{"formula": "PtNbZr2", "sg": "P4/mmm, tetragonal", "xc": "r²SCAN", "product of resistivity and electron mean free path along the least favourable axis [×10⁻¹⁶ Ω m²]": 11.3}
{"formula": "TiZrBa2O6", "sg": "Fm-3m, cubic", "xc": "r²SCAN", "compression modulus [GPa]": 172}
{"formula": "K3OsO6H2", "sg": "P21/m, monoclinic", "xc": "r2SCAN shifted to the HSE06 gap", "index of refraction at 9° to the a-axis for a wavelength of 589 nm": 1.86, "refractive index at 589 nm approximately along c*": 2.09, "refractive index for 589 nm light polarised parallel to the b-axis": 2.12}
{"formula": "BaPt2Zn3", "sg": "Cmcm", "xc": "r²SCAN", "ε′(633 nm)": -5.7, "imaginary relative permittivity (2nk) at 633 nm": 18}
{"formula": "NaAgC2N2", "sg": "C2/c, monoclinic", "xc": "r2SCAN shifted to the HSE06 gap", "index of refraction at 6° to the a-axis for a wavelength of 589 nm": 1.76, "refractive index for 589 nm light polarised parallel to the b-axis": 1.77, "refractive index at 589 nm approximately along c*": 1.95}
{"formula": "Hf2TaAl", "sg": "P4/mmm", "xc": "r²SCAN", "Hf 5d partial density of states at the Fermi level per eV per Hf atom": 0.82, "Ta 5d partial density of states at the Fermi level per eV per Ta atom": 1.33, "Al 3p partial density of states at the Fermi level per eV per Al atom": 0.39}
{"formula": "CoMn5LiP4", "sg": "Amm2, orthorhombic", "xc": "r²SCAN", "heat of formation [eV/atom]": -0.6}
{"formula": "MnSb4SeS6", "sg": "C2/m, monoclinic", "xc": "r2SCAN+rVV10", "rate of change of the band gap with pressure [meV/GPa]": -51.9, "calculated change in band gap per unit volumetric strain [eV]": 1.48, "calculated change in the smallest direct energy gap per unit volumetric strain [eV]": 1.48, "d ln μ/d ln V of the magnetic moment μ": 0.04, "bulk modulus −V(∂P/∂V) [GPa]": 28.6}
{"formula": "AgK4F5", "sg": "I4/m, tetragonal", "xc": "r²SCAN", "EFG V_zz (K) [×10²¹ V/m²]": 1.03, "(V_xx − V_yy)/V_zz at the K site": 0.81, "magnitude of C_Q(K) [MHz]": 1.51, "highest NQR transition frequency for K [MHz]": 0.833, "EFG V_zz (Ag) [×10²¹ V/m²]": 3.84, "(V_xx − V_yy)/V_zz at the Ag site": 0.00}
{"formula": "ScCoBa3O6", "sg": "R-3c, rhombohedral", "xc": "r2SCAN+U", "E above hull [meV per atom]": 0.0, "mass per unit volume [g/cc]": 6.21}
{"formula": "Ni3Fe", "sg": "Cmmm, orthorhombic", "xc": "r²SCAN", "remark": "metallic, and in good metals electrons carry most of the heat", "Pugh's ductility index (B/G)": 2.17, "longitudinal wave speed c_L [km/s]": 6.16, "S-wave velocity V_S [km/s]": 3.30, "average sound velocity [km/s]": 3.68, "Debye temperature θ_D [K]": 495, "minimum phonon thermal conductivity [W/mK]": 1.4, "experiment": "Ni3Fe (phase not stated): Debye temperature 400 K (calorimetric, approximate value, specific heat)"}
{"formula": "ReCaBa2O6", "sg": "Fm-3m, cubic", "xc": "r²SCAN", "magnetisation μ_0M [T]": 0.079, "spin polarization at the Fermi level [%]": 99}
{"formula": "GaRhRuNb", "sg": "I-4m2, tetragonal", "xc": "r²SCAN", "ε′(633 nm)": 20, "imaginary relative permittivity (2nk) at 633 nm": 26}
{"formula": "SbPO4", "sg": "P21/m, monoclinic", "xc": "r2SCAN+rVV10", "mean Bader basin volume V_Bader of Sb [Å^3]": 18.2, "mean Bader basin volume V_Bader of P [Å^3]": 2.8, "mean Bader basin volume V_Bader of O [Å^3]": 14.9}
{"formula": "Y2AgSi2", "sg": "P4/mbm", "xc": "r²SCAN", "400–700 nm absorption cross section per volume of a sphere in water in the small-particle limit [μm²/μm³]": 13, "700–1350 nm absorption cross section per volume of a sphere in water in the small-particle limit [μm²/μm³]": 8.2}
{"formula": "CaTiSb", "sg": "P4/nmm", "xc": "r²SCAN", "Ti 3d PDOS per atom integrated over occupied states": 3.0, "DOS-weighted average of E − E_F over occupied Ti 3d states [eV]": -1.14, "Sb 5s PDOS per atom integrated over occupied states": 1.7, "DOS-weighted average of E − E_F over occupied Sb 5s states [eV]": -9.92, "Sb 5p PDOS per atom integrated over occupied states": 4.5, "DOS-weighted average of E − E_F over occupied Sb 5p states [eV]": -3.13}
{"formula": "La6SbAs3Se2", "sg": "C2/m, monoclinic", "xc": "r2SCAN+rVV10", "mean Bader basin volume V_Bader of La [Å^3]": 23.4, "mean Bader basin volume V_Bader of Sb [Å^3]": 42.1, "mean Bader basin volume V_Bader of As [Å^3]": 35.5, "mean Bader basin volume V_Bader of Se [Å^3]": 34.7}
{"formula": "AgSc2Y", "sg": "Pnma, orthorhombic", "xc": "r²SCAN", "colour parameter L*": 80, "a*": -1, "b*": 5, "chroma (C*_ab)": 6}
{"formula": "Ga14InMg", "sg": "Amm2, orthorhombic", "xc": "r²SCAN", "average partial charge on magnesium by Bader partitioning [e]": 1.52, "average partial charge on indium by Bader partitioning [e]": 0.17, "average partial charge on gallium by Bader partitioning [e]": -0.12}
{"formula": "ZrInSe2", "sg": "P-3m1, trigonal", "xc": "r2SCAN+rVV10", "reflectance dip wavelength [nm]": 670, "reflectance R(λ_dip) [%]": 30}
{"formula": "RhSc2Si", "sg": "Amm2, orthorhombic", "xc": "r²SCAN", "Sc 3d PDOS per atom integrated over occupied states": 1.8, "DOS-weighted average of E − E_F over occupied Sc 3d states [eV]": -1.91, "Rh 4d PDOS per atom integrated over occupied states": 8.4, "DOS-weighted average of E − E_F over occupied Rh 4d states [eV]": -2.59, "Si 3p PDOS per atom integrated over occupied states": 3.2, "DOS-weighted average of E − E_F over occupied Si 3p states [eV]": -2.77}
{"formula": "C12H12N2O8U", "sg": "P-1", "xc": "r2SCAN+rVV10 shifted to the HSE06 gap", "direct absorption onset at α = 1 μm⁻¹ [eV]": 4.03, "calculated offset of the absorption onset above the band gap [eV]": 0.02, "direct absorption onset at α = 10 μm⁻¹ [eV]": 4.79, "589 nm absorption coefficient due to k-conserving transitions [per μm]": 0.00, "ideal solar cell efficiency for a 0.5 μm thick absorber with direct absorption only [%]": 0.0}
{"formula": "C22H38O6", "sg": "P1, triclinic", "xc": "HSE", "calculated lowest direct bandgap [eV]": 5.48, "calculated energy gap including spin-orbit interaction [eV]": 5.26}
{"formula": "InPtY4", "sg": "F-43m, cubic", "xc": "r²SCAN", "ε_2 at 0.5 eV excluding the intraband (Drude) term": 57, "ε_2 at 0.75 eV excluding the intraband (Drude) term": 36, "ε_2 at 1 eV excluding the intraband (Drude) term": 29, "ε_2 at 1.25 eV excluding the intraband (Drude) term": 29, "ε_2 at 1.5 eV excluding the intraband (Drude) term": 23, "ε_2 at 2 eV excluding the intraband (Drude) term": 18}
{"formula": "Ni2LaGe3", "sg": "I4/mmm, tetragonal", "xc": "r²SCAN", "DOS(E_F) [per eV per atom]": 0.51}
{"formula": "Be(IO3)2", "sg": "C2/c", "xc": "r2SCAN+rVV10", "electron DOS effective mass [m_e]": 3.9, "N_c at room temperature [per cm³]": 2e+20, "energy separation between the two lowest conduction bands [eV]": 0.00, "m_h [m_e]": 3.0, "hole DOS effective mass [m_e]": 4.3, "300 K effective density of valence-band states N_V [per cm³]": 2.3e+20}
{"formula": "C4H8N2O5", "sg": "P21/c", "xc": "r2SCAN+rVV10", "C 2p PDOS per atom integrated over occupied states": 2.2, "occupied C 2p band center relative to the valence band maximum [eV]": -5.61, "H 1s PDOS per atom integrated over occupied states": 0.5, "occupied H 1s band center relative to the valence band maximum [eV]": -6.13, "O 2p PDOS per atom integrated over occupied states": 4.8, "occupied O 2p band center relative to the valence band maximum [eV]": -2.87}
{"formula": "PuCaTe2", "sg": "P-3m1, trigonal", "xc": "r2SCAN+rVV10", "Pu 6d PDOS per atom integrated over occupied states": 2.1, "Pu 5f PDOS per atom integrated over occupied states": 5.7, "DOS-weighted average of E − E_F over occupied Pu 5f states [eV]": -0.74, "Te 5s PDOS per atom integrated over occupied states": 1.6, "DOS-weighted average of E − E_F over occupied Te 5s states [eV]": -11.91, "Te 5p PDOS per atom integrated over occupied states": 4.8}
{"formula": "Y3Au", "sg": "Cmcm", "xc": "r²SCAN", "average volume per atom [A^3/atom]": 29}
{"formula": "Au4SnBi2Sb", "sg": "I4/mmm", "xc": "r2SCAN+rVV10", "average volume per atom [A^3/atom]": 24}
{"formula": "SrPt2P", "sg": "P6222", "xc": "r²SCAN", "ε_2 at 0.5 eV excluding the intraband (Drude) term": 35, "ε_2 at 0.75 eV excluding the intraband (Drude) term": 30, "ε_2 at 1 eV excluding the intraband (Drude) term": 16, "ε_2 at 1.25 eV excluding the intraband (Drude) term": 19, "ε_2 at 1.5 eV excluding the intraband (Drude) term": 14, "ε_2 at 2 eV excluding the intraband (Drude) term": 19}
{"formula": "C10H8Br2Cl2CuN2", "sg": "P21/c, monoclinic", "xc": "r2SCAN+rVV10", "C 2p PDOS per atom integrated over occupied states": 2.8, "occupied C 2p band center relative to the valence band maximum [eV]": -5.68, "Br 4p PDOS per atom integrated over occupied states": 4.9, "occupied Br 4p band center relative to the valence band maximum [eV]": -3.00, "Cl 3p PDOS per atom integrated over occupied states": 5.6, "occupied Cl 3p band center relative to the valence band maximum [eV]": -1.67}